DFT results

At the r2SCAN meta-GGA level, Hf8 Mo1 Pt2 (C2/m) shows a Fermi-level DOS including spin-orbit effects of 0.58 per eV per atom.

At the r2SCAN meta-GGA level, Pt6ZnSb (P4/mmm) shows a Fermi-level DOS including spin-orbit effects of 0.44 per eV per atom.

According to r2SCAN meta-GGA, Ac1 N1 Rh1 Si1 (P4/nmm) has a Fermi-level DOS including spin-orbit effects of 0.28 per eV per atom.

At the r2SCAN meta-GGA level, ordered Ba2.5Sr0.5Pt2 (C2/m) shows a Fermi-level DOS including spin-orbit effects of 0.42 per eV per atom.